{"formula": "elemental silicon (Si)", "sg": "Fd-3m, cubic", "case": "ordered alloy formed by replacing 1 out of every 8 Si atoms with C, charge-neutral Si7C cell with P-43m symmetry", "xc": "RPBE", "mean lattice parameter ⟨a⟩ (host-cell basis) [Å]": 5.222}